First-principles data

NiCo3Si4 (R3), at 6 GPa by LDA => volume 10.2 Å³ per atom